{"compound": "Pb₂Sn₂Se₃Te", "space_group": "Pmmm, no. 47", "method": "LDA", "volume [Å³/atom]": 27.6}
{"compound": "Nb₂V₂Au₃", "space_group": "P3m1, no. 156", "method": "r2SCAN", "remark": "not the ground state; doubtful", "magnetic moment [μB/atom]": 0.21}
{"compound": "Ga2TeSe", "space_group": "R3m", "method": "PBEsol+D3", "remark": "without LO-TO splitting", "highest zone-center phonon [cm-1]": 303}
{"compound": "FrRb₂Ag₃P₂", "space_group": "R3̄m, no. 166", "method": "B1WC", "volume [Å³/atom]": 28.7}
{"compound": "Rh₃Al", "space_group": "I4/mmm, no. 139", "method": "HSE06", "density of states within about 0.2 eV of the Fermi level [states/eV per atom]": 0.366, "mean Fermi velocity [10⁵ m/s]": 3.694}
{"compound": "TiTaCr₄", "space_group": "F4̄3m, no. 216", "method": "LDA", "density of states within about 0.2 eV of the Fermi level [states/eV per atom]": 0.645}
{"compound": "Ba₄Mg₂CuAuSn₄", "space_group": "Imm2, no. 44", "method": "HSE06", "density of states within about 0.4 eV of the Fermi level [states/eV per atom]": 0.602}
{"compound": "MgHg₂ZnTe₄", "space_group": "Pmm2, no. 25", "system": "on the lattice of CdHg2ZnTe4", "method": "PBEsol", "lowest optical phonon at the zone centre (negative if imaginary) [cm⁻¹]": 23.70}
{"compound": "TiCuSiP", "space_group": "P4/nmm, no. 129", "system": "on the lattice of ZrCuSiP", "method": "r2SCAN+rVV10", "density of states within about 0.2 eV of the Fermi level [states/eV per atom]": 0.244}
{"compound": "Mg₂Ti₄CN", "space_group": "P3̄m1, no. 164", "method": "r2SCAN", "lattice constant a [Å]": 3.074, "lattice constant c [Å]": 14.70, "density [g/cm³]": 3.674, "mean distance to the nearest neighbour [Å]": 2.337}
{"compound": "Nb2MoPt", "space_group": "P4/mmm", "method": "MACE-MPA-0 (machine-learned potential)", "formation energy [eV/atom]": -0.30}
{"compound": "BeCd₃Te₄", "space_group": "I4̄2m, no. 121", "method": "r2SCAN", "elastic constant C33 [GPa]": 59.78, "elastic constant C44 [GPa]": 24.57, "Poisson's ratio (Hill average)": 0.319, "longitudinal speed of sound in a polycrystal [km/s]": 3.510, "transverse speed of sound in a polycrystal [km/s]": 1.810, "elastic Debye temperature [K]": 190.9}
{"compound": "TiW3", "space_group": "P4/mmm", "method": "OFR2", "density of states within about 0.2 eV of the Fermi level [states/eV per atom]": 0.903, "mean Fermi velocity [10⁵ m/s]": 4.904}
{"compound": "NaLaAuP", "space_group": "F-43m", "method": "PET-OMat-S (machine-learned potential)", "formation energy [eV/atom]": -0.79}
{"compound": "NiAu₂Zn", "space_group": "Fm3̄m, no. 225", "method": "HISS", "remark": "without LO-TO splitting", "highest zone-center phonon [cm-1]": 187}
{"compound": "Sr₂Ir₂AlSi", "space_group": "P4mm, no. 99", "method": "r2SCAN", "lattice constant a [Å]": 4.256, "lattice constant c [Å]": 7.877, "density [g/cm³]": 7.155, "mean distance to the nearest neighbour [Å]": 2.691, "shortest distance from Ir to its first shell of neighbours [Å]": 2.397, "longest distance from Ir to its first shell of neighbours [Å]": 2.485}
{"compound": "antiperovskite Sc₃InN", "space_group": "Pm3̄m, no. 221", "system": "-3.6% uniaxial strain along [110]", "method": "HSE06", "density of states within about 0.2 eV of the Fermi level [states/eV per atom]": 0.390, "energy relative to the unstrained cell [meV/atom]": 16.96, "uniaxial stress, positive in tension [GPa]": -8.839}
{"compound": "Rb₃ClBr₂", "space_group": "P3̄m1, no. 164", "method": "PBEsol+SOC", "hole mass (harmonic mean over directions) [m_e]": 1.662, "shear modulus (Hill average) [GPa]": 7.37, "Young's modulus (Hill average) [GPa]": 18.93, "elastic constant C11 [GPa]": 23.99, "elastic constant C12 [GPa]": 8.23}
{"compound": "γ-titanium monoaluminide", "system": "-3% uniaxial strain along [001]", "method": "LDA", "lowest optical phonon at the zone centre (negative if imaginary) [cm⁻¹]": 287.7}
{"compound": "In₃GaN₂As₂", "space_group": "Amm2, no. 38", "method": "PBEsol", "transverse speed of sound in a polycrystal [km/s]": 2.226, "elastic Debye temperature [K]": 274.7}
{"compound": "CuGa₂AsS₂", "space_group": "I4̄m2, no. 119", "method": "r2SCAN", "electron effective mass [m_e]": 0.10}
{"compound": "CsLiTe", "space_group": "P4/nmm", "method": "PET-OMAD-S (machine-learned potential)", "shear modulus (Hill average) [GPa]": 7.90, "Young's modulus (Hill average) [GPa]": 20.36, "elastic constant C11 [GPa]": 32.07, "elastic constant C12 [GPa]": 7.31, "elastic constant C13 [GPa]": 10.31, "elastic constant C33 [GPa]": 24.59}
{"compound": "KIrS₂", "space_group": "R3m, no. 160", "system": "+3% uniaxial strain along [0001]", "method": "GW (G0W0@HSE06)", "calculated band gap [eV]": 2.45}
{"compound": "In₂AlGaSe₄", "space_group": "Cm, no. 8", "method": "HSE12s", "calculated band gap [eV]": 1.18}
{"compound": "ZnPd₃", "space_group": "I4/mmm, no. 139", "method": "LDA (VWN)", "density of states within about 0.2 eV of the Fermi level [states/eV per atom]": 0.883, "mean Fermi velocity [10⁵ m/s]": 2.655}
{"compound": "HfVW₂", "space_group": "F4̄3m, no. 216", "method": "rSCAN", "volume [Å³/atom]": 16.3}
{"compound": "La₂Rh₄NiPtB₂", "space_group": "I4/mmm, no. 139", "method": "PBEsol", "density of states within about 0.2 eV of the Fermi level [states/eV per atom]": 0.138, "shear modulus (Hill average) [GPa]": 62.09, "Young's modulus (Hill average) [GPa]": 167.2, "elastic constant C11 [GPa]": 279.9, "elastic constant C12 [GPa]": 151.3, "elastic constant C13 [GPa]": 115.1}
{"compound": "NbNi₆Ga", "space_group": "P6̄m2, no. 187", "method": "r2SCAN", "remark": "doubtful", "resistivity at 300 K [μΩ cm]": 50.5}
{"compound": "CrSnO₄", "space_group": "P2₁3, no. 198", "method": "r2SCAN", "remark": "without LO-TO splitting", "highest zone-center phonon [cm-1]": 914}
{"compound": "ScAlSn", "space_group": "I4/mmm", "method": "LDA", "calculated band gap [eV]": 0.00}
{"compound": "Rb₂KTlCl₄", "space_group": "P2/m, no. 10", "method": "PBEsol", "lowest optical phonon at the zone centre (negative if imaginary) [cm⁻¹]": 36.48, "mean electronic relative permittivity": 2.808, "long-wavelength refractive index (mean over directions)": 1.676}
{"compound": "Na₂Ca₂SbBi", "space_group": "P4mm, no. 99", "method": "AK13", "electron effective mass [m_e]": 0.90}